Calculated properties

Fe₂O₃ (C2/m) | HSE06 | computed bandgap: 3.48 eV; vs lab value: Fe2O3 (α, R-3c): band gap 2.2 eV (pure)
InAlSb₂ (I4̄2d), temperature: 300, bands: hse06, doping: 19 | r2SCAN's bands fitted to HSE06's (with spin-orbit coupling) | HSE06+SOC band gap of the bands used (negative for band overlap): 1.15 eV
Al7As3S6 (Cmc21) | r2SCAN+rVV10 | formation enthalpy: -0.98 eV per atom
HfZrO (P31m) | PBEsol | bulk resistivity at room temperature: 43.2 μΩ cm
delafossite CuAlO₂ (R3̄m), temperature: 300 | HSE06 | lattice thermal conductivity along the c axis at 300 K (BTE, HSE06): 77.35 W/mK; vs lab value: thermal conductivity 3.5 W/(m K) (delafossite, 298 K)
Mg₂Hf₂Te₄IBr₃ (P3m1) | r2SCAN+rVV10 | volume: 30.1 Å^3/atom
tri-alpha-PbO2-type ZnTa₂O₆ | Boltzmann equation in the hybrid HSE06 | wave-like tunneling fraction of κL at 300 K from the Boltzmann transport equation with HSE06: 20.05 % | lattice thermal conductivity anisotropy κ_max/κ_min at 300 K (HSE06): 1.7 | smallest eigenvalue of the HSE06 κl tensor at 300 K: 2.36 W/mK | mean relative phonon linewidth at 300 K (HSE06): 2.9 % | average κL at 300 K (HSE06, BTE): 3.12 W/mK
LuHfZnGa₃Al₁₀ (P4mm) | PBEsol | formation enthalpy: -0.21 eV per atom